the gas-phase ligand exchange Co(CH2CHCH2)(CO)3 + SiH2I2 → CoI(CO)3 + SiH2ICH2CHCH2 / CCSD(T)//ωB97X-D3(BJ) (remark: not checked against measurements; a large T1 diagnostic) / Δ_rH(298 K) 39.5 kJ/mol
amorphous phase of In-Ga-Zn-O with 3:2:1 cation stoichiometry, In atom (bonded to 6 O; 3.62 Å from the defect) at an O vacancy holding one H (charge -1; as H on metal; the missing O was bonded to 2 In, 1 Ga and 1 Zn; nearest metals Ga at 1.9 Å, Zn at 2.1 Å, In at 2.2 Å, In at 2.4 Å and In at 3.6 Å) / r2SCAN (remark: such values missed their lab check, which had only other elements; a learned potential made the glass; it may ionize in a larger cell; metals trap two of the electrons, and in HSE06 such forms are almost never as stable as charge +1) / ¹¹⁵In quadrupolar coupling constant C_Q 265 MHz / EFG asymmetry parameter η 0.56
F-43m 3C-SiC with Mn impurities filling 3.12% of the C sites (N_Mn = 1.5×10²¹ cm⁻³), periodic array of neutral dopants, at the undoped r2SCAN lattice, site symmetry m, no spin-orbit coupling / HSE06 on r²SCAN geometries (remark: not checked against measurements; another form is close in energy, and other methods may prefer it; other states lie between the host-like edges) / theoretical ΔE_g on doping (host-like band edges) 0.432 eV / theoretical energy gap between the highest occupied and lowest unoccupied bands of the doped cell on the k-point mesh 0.589 eV
ordered Ga0.75Al0.25P (No. 215), Sc incorporated on the Ga sublattice, an ordered alloy, with the pure elements as reservoirs / rev-vdW-DF2 with HSE06 band edges (remark: not checked against measurements) / defect formation enthalpy with the Fermi energy at midgap -0.40 eV / stable charge state q at midgap E_F 0.00 e
unsupported ultrathin film of rutile-phase TiO2 (P42/mnm) consisting of 6 cation planes parallel to (110), 2×1 cell, bare, doped with 2 Al for Ti and 1 O vacancy per 38 Å² cell, dopants in the second cation layer / r²SCAN+rVV10 (remark: not checked against measurements; the k-mesh can miss a band edge) / E_vac − E_VBM at the surface closest to the dopants 8.03 eV / ionization energy at the surface far from the dopants 7.52 eV / E_vac − E_CBM at the surface near the dopants 5.83 eV / electron affinity of the far surface 5.31 eV / theoretical band-gap energy (counting any surface states) 2.20 eV
bare CoSi2(111), ending in a Si-Co-Si trilayer, surface Co atom (bonded to 7 Si, and to Cl of the adsorbate; 0.5 Å below the adsorbate-free surface's top heavy atom; one of 2 alike) beside intact adsorbed MoCl5, coverage 0.91 per nm² / r²SCAN ΔSCF on r²SCAN+rVV10 geometries (remark: its lab check passed, but had no case like this; its calibration, in a metal, may not carry over; at best metastable, as a reacted form is lower) / BE(Co 2p3/2) relative to the Fermi edge with single-line experimental calibration 778.26 eV
magnesium monoxide, complex formed by F incorporated on the O sublattice and N incorporated on the O sublattice, charge +1, spin 1/2, about C2 symmetry, nucleus: O with 6 Mg at 2.09 to 2.12 Å, 2.97 Å from the atom with the most spin, mean of 2 alike / r²SCAN on HSE06 geometries (remark: in a test radical the isotropic part was over 25% off the all-electron value) / ¹⁷O A_iso -7.78 MHz / anisotropic part b of the ¹⁷O hyperfine interaction (A∥ = a_iso + 2b) -5.47 MHz
amorphous Ga-Zn-O with Ga:Zn = 1:1, O atom (bonded to 1 Ga and 2 Zn; 2.05 Å from the defect) at interstitial H (charge -1; as a hydroxyl; nearest metals Zn at 2.4 Å, Zn at 2.5 Å, Ga at 2.6 Å, Ga at 2.8 Å and Zn at 3.0 Å) / LAK on r²SCAN geometries (remark: such values missed their lab check; a learned potential made the glass; metals trap two of the electrons; includes a lasting rearrangement of the glass) / ¹⁷O quadrupole coupling C_Q (eQV_zz/h) 4.60 MHz
organosilicate glass (SiCOH) with CH3/Si = 1/3 (Si30C10O55H30 model), one HCl molecule, at one cell's bottleneck, centred 1.07 Å from the nearest atom of the undisturbed glass, closest contact H to O 1.76 Å / transition-state theory on r²SCAN+rVV10 (remark: not checked against measurements; the glass is a bond-switching model; may hold only below about 10^5 Pa; one of the path's saddles is unconfirmed, so the barrier may be too low; the top is approximate, as no saddle converged; uncertain by an order of magnitude or more; a real film may be far more permeable) / log₁₀[P/(mol m⁻¹ s⁻¹ Pa⁻¹)] (that cell, dilute gas, 25 °C) -20.1
aluminium nitride, Ru incorporated on the Al sublattice, charge -2, spin 3/2, about C3v symmetry / r²SCAN on HSE06 geometries / total spin-up minus spin-down population of the Al atoms 0.23 electrons / total spin-up minus spin-down population of the N atoms 0.56 electrons / total spin-up minus spin-down population of the Ru atoms 2.21 electrons
O vacancy near the interface of a SiO2 layer on the polar faces of Al0.25Ga0.75N, 1.4 Å into the amorphous SiO2 from interface 2, the N face, (000-1), of Al0.25Ga0.75N against SiO2, at a site bonded to 2 Si / HISS (remark: one site in one model; not converged with the cell's size; the same calculation in HSE06 missed its lab check) / effective Hubbard correlation energy U of the defect at charge +1 -1.21 eV
atomic I adsorbed on Si-terminated IrSi(011) (axes b < a < c) precovered with 8.9 I per nm², 1.57 nm² cell / rev-vdW-DF2 (remark: this method missed its lab check on clean surfaces; the layer rearranges into a higher form than its reference, and a lower one may exist) / adsorption energy E_ads (negative = bound) -1.07 eV / ΔE_ads relative to the clean surface (positive = weaker adsorption) 1.48 eV
surface reaction of adsorbed ZrHF3 with adsorbed H, giving adsorbed ZrF3 and H2, on the Al-terminated (110) face of D0₂₃-type ZrAl3 / optB88-vdW//rev-vdW-DF2 (remark: the same calculation in rev-vdW-DF2 missed its lab check; the saddle is mainly another motion than the bond's breaking) / E_act vs. separately adsorbed reactants 1.38 eV
surface step Si2H6* + F* → SiH3SiH2* + HF* on the Si-terminated TaSi2(10-12) surface carrying 15.7 preadsorbed F per nm², 1.53 nm² cell / RPBE//rev-vdW-DF2 (remark: the surface itself rearranges; the layer rearranges into a lower form than its reference; it may split as it lands; the layer rearranges into a higher form than its reference, and a lower one may exist; the layer has a lower arrangement that the search missed; the search may have missed a lower arrangement of the layer; may include a further rebuilding of the surface) / E_act vs. separately adsorbed reactants 3.16 eV
gaseous InMe3(NH3), name: amminetrimethylindium / binary-encounter-Bethe (BEB) theory on Hartree-Fock orbitals with an ωB97M-V threshold (remark: this method missed its lab check) / maximum total electron ionization cross section σ_max 17.0 Å²
elementary step SiH2I2* → SiH2I* + I* on the I-precovered (5.2 per nm²) Si-terminated NbSi2(10-12) surface, 1.53 nm² cell / rev-vdW-DF2 (remark: a lower path, on which other bonds change too, may exist) / Si-I bond length in the transition state (breaking bond) 3.07 Å / ν_imag of the transition state (magnitude, slab frozen) 11 1/cm / net atomic Bader charges summed over the adsorbate in the transition state -0.38 e / ZPE(TS) − ZPE(reactant state) -0.03 eV
CCHCHCHC* on Si-terminated TiSi(210) (cell axes b < c < a) / rev-vdW-DF2 (remark: this method missed its lab check) / formation energy with CH4(g) and H2(g) as reference states 5.86 eV
adsorbate-free Rh(111), N atom (in C2H5N; bonded to 2 C, and to 2 Rh of the surface) of the adsorbed product of the step NMe2* → MeN=CH2* + H* (earlier: NMe2 is adsorbed alone), coverage 1.01 per nm² / r²SCAN ΔSCF on r²SCAN+rVV10 geometries (remark: not checked against measurements; the product may have lower forms) / core-level N 1s binding-energy shift (relative to N bonded to H and 2 C in gaseous HNMe2, after adding the adsorbate-free surface's work function) -1.50 eV / initial-state part of the N 1s shift (relative to N bonded to H and 2 C in gaseous HNMe2, after adding the adsorbate-free surface's work function) 2.92 eV / final-state (screening) part of the N 1s shift (relative to N bonded to H and 2 C in gaseous HNMe2, after adding the adsorbate-free surface's work function) -4.42 eV
monoclinic gallium sesquioxide, complex formed by Be incorporated on the Ga sublattice and an O vacancy, charge -1, at a 6-fold site of Ga and a 3-fold site of O, C1 but nearly Cs symmetry, local vibrational mode: the 2nd highest of 2 / PBEsol at r²SCAN's lattice (remark: its lab check passed, but had no case like this) / harmonic wavenumber ν̃ 851 1/cm
GeO2 (P42/mnm), cleavage on the (100) plane, rutile-type structure, cut between atomic planes 0.50 Å apart, with O outermost on both sides / r2SCAN / unrelaxed E_sep (opening δ = 0.15 Å) 0.167 J m-2 / unrelaxed E_sep (opening δ = 0.3 Å) 0.544 J m-2 / unrelaxed E_sep (opening δ = 0.45 Å) 0.997 J m-2 / unrelaxed E_sep (opening δ = 0.6 Å) 1.450 J m-2 / unrelaxed E_sep (opening δ = 0.8 Å) 1.979 J m-2 / unrelaxed E_sep (opening δ = 1.05 Å) 2.487 J m-2
amorphous In-Ga-Zn oxide (In:Ga:Zn = 3:1:1), In atom (bonded to 6 O; 2.49 Å from the defect) at interstitial H (charge -1; as a hydroxyl; nearest metals Zn at 2.3 Å, In at 2.4 Å, In at 2.5 Å, In at 3.0 Å and In at 3.2 Å) / r2SCAN (remark: such values missed their lab check, which had only other elements; a learned potential made the glass; it may ionize in a larger cell; metals trap two of the electrons, and in HSE06 such forms are almost never as stable as charge +1) / ¹¹⁵In quadrupolar coupling constant C_Q -169 MHz / EFG asymmetry parameter η 0.35
single Co adatom on the Mo(110) surface whose outermost layer is one-quarter Ga / transition-state theory on PBEsol with r²SCAN+rVV10's prefactor (remark: not checked against measurements; the added element's arrangement is assumed; the prefactor is assumed, and may be tenfold off) / exchange rate per path with a surface atom at 25 °C 18 s⁻¹ / exchange rate per path with a surface atom at 100 °C 2900 s⁻¹ / exchange rate per path with a surface atom at 250 °C 960000 s⁻¹ / exchange rate per path with a surface atom at 400 °C 2.4e+07 s⁻¹
titanium disilicide (No. 70), Cd incorporated on the Ti sublattice / RPBE on r²SCAN geometries (remark: not checked against measurements) / solution energy of Cd relative to bulk Cd and bulk Ti 4.01 eV
pristine (-111) facet of m-HfO2, C atom (in C3H8N; bonded to 3 H and N) of the adsorbed product of the step Hf(NEtMe)4 → Hf(NEtMe)3* + NEtMe*, coverage 0.76 per nm² / PBEsol ΔSCF on r²SCAN+rVV10 geometries (remark: not checked against measurements; the product may have lower forms) / C 1s binding-energy shift relative to gas-phase Hf(NEtMe)4 (C bonded to 3 H and N), averaged over 4 atoms of this kind -0.66 eV